Computed values

Within HSE, tetragonal V2PdAu5 in I4/mmm, tetragonal (remark: doubtful: it includes the strain energy of another functional's geometry) is found to have a heat of formation of -0.21 eV per atom.
Within OFR2, orthorhombic LaYLu2O6 in Pmn21, orthorhombic is found to have an energy at which optical absorption first reaches 10 per micrometre of 4.710 eV, a reflectance R at λ = 589 nm of 14.44 %, an index of refraction n for 589 nm light of 2.225, an Im(ñ) at 589 nm of 0.000, an index of refraction n for 193 nm light of 2.776 and an Im(ñ) at 193 nm of 1.001.
The (010) surface of Ca4AuSnN2 in Amm2 (7.0 Å film) was studied in HSEsol, where its electron work function equals 2.94 eV.
Li incorporated on the Zr sublattice (Li_Zr) in tetragonal barium zirconate in I4/mcm, tetragonal (1-in-6 replacement) was studied in GGA-PBEsol, where its length of lattice vector a equals 5.883 Å, its length of lattice vector c equals 8.372 Å, its average distance from the impurity site to the 6 nearest atoms equals 2.116 Å and its relative change in mean atomic volume equals -0.580 %.